Zn<sub>7</sub>SrO<sub>8</sub> (P3m1) was studied in HSE06, where its ΔE<sub>f</sub> equals -1.64 eV/atom. Within r2SCAN, Ag<sub>2</sub>BaGeS<sub>4</sub> (I-42m) is found to have a ΔE<sub>f</sub> of -0.93 eV/atom. Mg2Ni3P (R-3m) was studied in r2SCAN, where its ΔE<sub>f</sub> equals -0.48 eV/atom. Within r2SCAN, Au<sub>2</sub>Y<sub>5</sub> (C2/c) is found to have a ΔE<sub>f</sub> of -0.58 eV/atom. Within r2SCAN, Bi<sub>10</sub>Ra<sub>8</sub>O<sub>27</sub> (R-3) is found to have a ΔE<sub>f</sub> of -1.80 eV/atom. Within r2SCAN, Mg3ZnSe4 (I-42m) is found to have a ΔE<sub>f</sub> of -1.31 eV/atom. Within r2SCAN, Tl<sub>5</sub>CdY<sub>6</sub> (Cmmm) is found to have a ΔE<sub>f</sub> of -0.46 eV/atom. Within r2SCAN, Sc3TiPd4 (P4/mmm) is found to have a ΔE<sub>f</sub> of -0.79 eV/atom.